Simulation summary

With PBEsol, we obtain for the band of the O-H stretch of hydrogen-bonded OH bonded to Si (the higher in wavenumber of 2 such; 7 modes per cell) on α-quartz SiO2(0001) with 9.7 geminal silanols per nm² (1.4 nm² cell) (remark: such values missed their lab check in r2SCAN+rVV10) an intensity-weighted band center in the harmonic approximation of 3377 cm⁻¹.
With RPBE, we obtain for Al self-diffusion along the Σ7 (321)[-111] symmetric tilt grain boundary in fcc Al (remark: the same calculation in r2SCAN missed its lab check) a vacancy formation energy of Al of 0.33 eV and an Al self-interstitial formation energy of 0.33 eV.
With ωB97X-D3(BJ), we obtain for the reactant complex of the gas-phase abstraction Ru(cymene)(tmm) + H → Ru(cyclo[C(C(CH3)2)CHCHC(CH3)CHCH])(tmm) + H2 (doublet; cymene: p-cymene, tmm: trimethylenemethane) an entropy difference ΔS vs. free reactants (298 K, 1 bar) of -66.6 J/(mol K), a Hirshfeld charge of the first reactant fragment of -0.02 e and a fragment spin population of reactant 1 of 0.04.
With harmonic transition-state theory on r2SCAN+rVV10//rev-vdW-DF2, we obtain for breakdown of CCHCHCHCC already adsorbed on iridium (111) into CCHCHCHC* and adsorbed C (remark: the same calculation in rev-vdW-DF2 missed its lab check on barriers) a log10(k_f/s⁻¹) at 200 °C of 3.8, a log10(k_f/s⁻¹) at 300 °C of 5.5, a log10(k_f/s⁻¹) at 400 °C of 6.6 and a log10(k_rev/s⁻¹) at 300 °C, per site at unit coverages of -1.8.
With harmonic transition-state theory on RPBE//rev-vdW-DF2, we obtain for the dissociative step AlH → Al + H with all species adsorbed on Al/Rh-terminated RhAl(110) a log10(k_f/s⁻¹) at 200 °C of 8.3, a log10(k_f/s⁻¹) at 300 °C of 9.2, a log10(k_f/s⁻¹) at 400 °C of 9.8 and a log10(k_rev/s⁻¹) at 300 °C, per site at unit coverages of 10.4.
With rev-vdW-DF2//r2SCAN+rVV10, we obtain for the reaction [S]* + SiH2(NEt2)2 → NEt2* + [S]SiH2(NEt2) (SiH2(NEt2)2 = bis(diethylamino)silane) at a full inhibitor layer of butanethiol (bound by BuSH → C4H9* + S* + ½ H2; 2.7 per nm²) on W(110) (clean surface) (1.48 nm² cell) (remark: not checked against measurements; from a constrained structure, not a true saddle) an E_TS relative to the separated reactants of 2.21 eV and an E_a from the adsorbed state of 3.04 eV.
Calculations on hydrogen interstitial defect in amorphous In-Ga-Zn oxide of metal composition In:Ga:Zn = 2:2:1 (mean over samples) with r2SCAN + transition-state theory (remark: a learned potential made the glass; the activation energy is too high, to judge by measurements) yield an E_a of defect diffusion in charge state +1, 100–400 °C of 1.22 eV.
With ωB97M-V//ωB97X-D3(BJ), we obtain for the gas-phase dissociation CoCp(N2)⁺ → Co(N2) + Cp⁺ (remark: not checked against measurements; a ground state's spin is unsure; spin-contaminated) a dissociation energy (T = 0 K) of 5.23 eV.
Calculations on interstitial Al in zinc-blende BP [F-43m] (charge +3, no free-carrier scattering, 1e20 defects/cm³) with HSE06 (partly with r2SCAN force constants) + T-matrix and Boltzmann transport (remark: the same calculation in r2SCAN missed its lab check on dopants that give free carriers; from a small supercell, whose images affect the defect strongly) yield a lattice thermal conductivity at 300 K with a boundary scattering length of 20 nm of 26.5 W m-1 K-1, a lattice thermal conductivity at 300 K with a boundary scattering length of 100 nm of 61.2 W m-1 K-1 and a lattice thermal conductivity at 300 K with a boundary scattering length of 1000 nm of 132 W m-1 K-1.
Calculations on a W atom occupying a Si lattice site (W_Si) in 4H-SiC [P63mc] (4H polytype, charge +1, spin 1/2, on the quasi-cubic site of Si, about Cs symmetry, nucleus: W with 4 C at 1.98 to 2.01 Å, part of the defect and with the most spin) with PBEsol on HSE06 geometries yield an atomic spin population (Voronoi partitioning) of 0.614 electrons.
Calculations on the reaction Si-H* + HfBr4 → Si-HfBr3* + HBr (ligand exchange on a hydrogen-ended surface) on Si(100)-(2×1), with one H on each dimer atom (1.18 nm² cell) with transition-state theory on rev-vdW-DF2//r2SCAN+rVV10 (remark: not checked against measurements; the products lie above the transition state) yield a log₁₀ of the first-order rate constant for reaction from the adsorbed state, in s⁻¹, at 300 °C of -0.7 and a log₁₀ of the first-order rate constant for reaction from the adsorbed state, in s⁻¹, at 400 °C of 1.5.
With LAK on r2SCAN geometries, we obtain for a Zn atom (bonded to 4 O at 1.97 to 2.02 Å) in low-density amorphous InGaZnO4 (5.53 g/cm³) (defect-free, quenched sample 7) (remark: such values missed their lab check; a learned potential made the glass) a ⁶⁷Zn quadrupole coupling constant (C_Q) of 9.8 MHz.
Calculations on gaseous Co(CO)2(NO)(CNMe) (name: dicarbonyl(methyl isocyanide)(nitrosyl)cobalt) with ωB97M-V//ωB97X-D3(BJ) (remark: spin-contaminated) yield an RMS radius of the excess-electron orbital in the relaxed anion of 1.7 angstrom.
Calculations on the F–H complex (F_O–H_i) in monoclinic HfO2 (in its lowest form at each charge) with HSE06 (remark: not checked against measurements) yield a change in defect formation energy at -1.5% volumetric strain under hydrostatic deformation, charge state 0 of 28 meV, a change in defect formation energy at +1.5% volumetric strain under hydrostatic deformation, charge state 0 of -27 meV, a strain-induced shift in formation energy under +2% in-plane biaxial strain on (001), charge state q = 0 of -113 meV, a formation energy change ΔE_form of the defect in charge state 0 (uniaxial stress ∥ [100], -1% strain) of 26 meV and a formation energy change ΔE_form of the defect in charge state 0 (uniaxial stress ∥ [100], +1% strain) of -28 meV.
Calculations on an added Zr atom in a-Ru50Ta50 (relaxed from the largest voids, mean over sites) with RPBE on r2SCAN geometries (remark: not checked against measurements; a learned potential made the glass; some hops end in hardly any well) yield a solution energy at the saddle point of the lowest-barrier hop, relative to bulk Zr of 1.97 eV.
With r2SCAN+rVV10, we obtain for the band of the skeletal bend at N bonded to two C, Hf and Ru (mixed with the rock of CH3 bonded to N; the higher in wavenumber of 2 such; 2 modes per cell) at the reacting site after the step Hf(NMe2)4 → Hf(NMe2)3* + NMe2* on bare Ru(0001) (1.0 nm² cell) (remark: not checked against measurements; the product may have lower forms) an I_IR per cell (E ⊥ surface) of 0.5 km/mol.